bare TiN(100) versus amorphous Si3N4 with 4.3 NH2 and 4.3 NH per nm², initial uptake of bis(ethylcyclopentadienyl)ruthenium after the inhibitor acetylacetone (enol) (100 Pa; a full layer wherever it stays), precursor at 10 Pa by transition-state theory on rev-vdW-DF2//r2SCAN+rVV10 (no better than guessing on published processes) (remark: this method missed its lab check on sticking probabilities; first steps on ideal surfaces, not a film's selectivity; one patch of a glass that a learned potential made; the slab has a lower form; this approach missed its lab check on selectivity; uptake on Si3N4 is rough; uptake on TiN(100) is rough) => decades of uptake selectivity, TiN(100) over Si3N4, at 150 °C -70.0, decades of uptake selectivity, TiN(100) over Si3N4, at 250 °C -56.6, decades of uptake selectivity, TiN(100) over Si3N4, at 350 °C -47.4